Calculated properties

[a mean-field microkinetic model on rev-vdW-DF2 (worse than guessing on published processes)] thermal ALD of CuAl on Al/Cu-terminated η2-CuAl(001) (axes b < c < a) from [CuI]3, then Al(C2H5)3, doses: 10 Pa for 2 s then 100 Pa for 10 s, with 5 s purges (remark: this model missed its lab check; growth may be false or begin too cold, as the functionals may put it too far downhill; growth from the precursor alone may be false; unlimited, CVD-like growth from an endless supply of gas, off the film's composition): net Al growth per cycle (200 °C) = 6.7 atoms/nm², net Cu growth per cycle (200 °C) = 330 atoms/nm², net Al growth per cycle (300 °C) = 970 atoms/nm², net Cu growth per cycle (300 °C) = 12000 atoms/nm², net Al growth per cycle (400 °C) = 30000 atoms/nm², net Cu growth per cycle (400 °C) = 130000 atoms/nm²
[RPBE//r2SCAN+rVV10] OH/H-terminated AlN(101̄0), with one OH per surface Al and one H per surface N, reaction O-H* + SiH3(NiPr2) → O-SiH3* + HNiPr2 (first ligand exchange), slab model with a 0.93 nm² lateral cell (remark: r2SCAN+rVV10 missed its lab check on barriers; the saddle may be that of another motion): activation barrier (largest rise from a minimum to a saddle) = 0.73 eV, transition-state energy (relative to the separated reactants) = 1.19 eV, reverse barrier (largest rise from a minimum to a saddle) = 1.40 eV, overall barrier (largest rise from any state to a later one, desorption included) = 1.19 eV
[PBE0-D3(BJ) on r2SCAN+rVV10 geometries] non-crystalline GeS₂, reaction S-S + NH3 → S-NH2 + H-S of one molecule with one S-S bond, at one typical 2.06 Å bond, attacked S bonded to 1 S and 1 Ge, leaving S bonded to 1 S and 1 Ge at 94° to the bond (remark: the same calculation in r2SCAN+rVV10 missed its lab check on reaction energies; a learned potential made the glass; includes a lasting rearrangement of the glass): reaction energy (from the free gas and the empty glass, negative if favourable) = 0.51 eV
[RPBE//r2SCAN+rVV10] (111) surface of germanium with every outermost atom terminated by a single hydrogen atom, etch step (*Ge)2GeCl2 + HCl(g) → (*Ge)GeCl3 + *GeH (HCl breaking the Ge-Ge back bond; once the site has reacted with 1 HCl), simulation box with 1.25 nm² in-plane area (remark: not checked against measurements): adsorption energy before reaction (negative if bound) = -0.01 eV, reaction energy (from the separated reactants to the product) = 0.33 eV
[PBEsol on HSE06 geometries] monoclinic zirconia (P2₁/c), point defect Ir_Zr, charge -2, spin 1/2, about C1 symmetry, nucleus: Zr with 7 O at 2.05 to 2.34 Å, 3.63 Å from the atom with the most spin (remark: not checked against measurements; this charge is never the stable one; the sign means little, as η is near 1): quadrupole coupling eQVzz/h of ⁹¹Zr = 27.6 MHz
[optB88-vdW//rev-vdW-DF2] CH₂N* → CH₂* + N* on the Mo/Si-terminated (110) surface of tetragonal MoSi₂ (remark: the same calculation in rev-vdW-DF2 missed its lab check): activation barrier from the adsorbed reactant = 1.31 eV
[PBEsol] bare Si(001)-2×1, band of the Si-C stretch of CH3 bonded to Si (one mode per cell) at the reacting site after the step SiH3CH3(g) → SiH2CH3* + H* (at the two atoms of one dimer (bare Si and bare Ge)), computational cell 2.4 nm² in area (remark: the product may have lower forms): mean length of the stretching bonds = 1.872 Å
[LAK ΔSCF on r2SCAN geometries] amorphous In-Ga-Zn oxide (In:Ga:Zn = 3:1:1), O atom (neighbours Zn at 2.01 Å (which has 5 O), Zn at 2.07 Å (4 O), In at 2.11 Å (5 O), Zn at 2.13 Å (5 O)), defect-free, quenched sample 8 (remark: not checked against measurements; a learned potential made the glass): core-level O 1s binding-energy shift (relative to its element's mean in the defect-free film) = -0.44 eV
[rev-vdW-DF2//r2SCAN+rVV10] initially bare Nb(110), after adsorbing 6.5 H per nm², 0.92 nm² cell (remark: r2SCAN+rVV10 missed its lab check on level shifts): work function = 4.63 eV, change in work function from the unmodified surface = -0.09 eV
[r2SCAN+rVV10] non-crystalline La₂Si₂O₇, one Ne atom, at one cell's bottleneck, in a ring of 2 La, 3 Si and 5 O atoms, centred 0.88 Å from the nearest atom of the undisturbed glass, closest contact Ne to Si 2.48 Å (remark: not checked against measurements; a learned potential made the glass; bonds of the glass change): barrier to permeation (highest point of the easiest path through the glass, relative to the free gas) = 1.34 eV, barrier to diffusion (highest point of the easiest path through the glass, relative to the lowest site) = 1.46 eV, zero-point correction to the barrier to permeation = 0.03 eV
[PBEsol on r2SCAN geometries] TaB2 (P6/mmm), Ag migration by the vacancy mechanism, on Ta's site, paired with a vacancy of Ta (remark: not checked against measurements; an upper bound; activation energies built on it missed their lab check): migration barrier (within the (001) plane) = 5.88 eV, upper bound on the migration barrier (in all three dimensions) = 8.28 eV, top of the highest hop in which the guest moves (above the lowest guest-vacancy pair) = 0.32 eV
[PBEsol] α-cristobalite SiO₂(101) surface with 4.9 single silanol groups per nm², band of the Si-O stretch of OH bonded to Hf and Si (one mode per cell) at the reacting site after the step O-HfCl3* + H → O-HfCl2* + HCl (earlier: HfCl4 binds at O-H and loses Cl as HCl), computational cell 1.6 nm² in area (remark: the product may have lower forms): mean length of the stretching bonds = 1.690 Å
[HSE06] argutite (germanium dioxide), point defect Zn_Ge, charge -1, spin 1/2, about D2h symmetry, nucleus: Ge with 6 O at 1.87 to 1.91 Å, 5.32 Å from the atom with the most spin, mean of 4 alike: quadrupole coupling eQVzz/h of ⁷³Ge = 17.8 MHz, field-gradient asymmetry η = 0.82, net spin on the atom (in its Voronoi cell) = 0.000 electrons
[PBEsol (partly with r2SCAN force constants) + T-matrix] 4H-silicon carbide, vacant Si lattice site, polytype 4H, h site of the Si sublattice, defect charge +2 (remark: not checked against measurements; the defect's scattering is probably a little low; a charged defect's resonance can depend on the cell's size; the change in the bonds probably reaches beyond the atoms calculated; from a small supercell, whose images affect the defect strongly; a lower structure may have been missed; this charge state may not be the stable one; sensitive to a small gap between the defect's levels): lowest resonant phonon-scattering frequency (sharp or broad, from the scattering phase shifts) = 7.4 THz
[rev-vdW-DF2] (101̄0) face of beta-Si₃N₄ carrying 4.5 NH₂ sites and 4.5 NH sites per nm², band of the wag of NH2 bonded to Si (mixed with the bend of NH bonded to Hf and Si; motion of the slab's own bonds; the lower in wavenumber of 2 such; one mode per cell) at the reacting site after the step N-H* + HfCl4 → N-HfCl3* + HCl, computational cell 1.3 nm² in area (remark: such values missed their lab check in r2SCAN+rVV10; the product may have lower forms): harmonic wavenumber = 724 cm-1
[HSE06 on r2SCAN geometries] SnO₂ (P42/mnm) heavily doped with Mn to 1.1×10²¹ cm⁻³ (4.17% substitution of Sn), neutral dopants in a periodic supercell, undoped r2SCAN lattice parameters, without SOC (remark: not checked against measurements): share of the conduction band edge on Mn = 2.3 %, spin splitting of the conduction band edge (minority minus majority) = 0.022 eV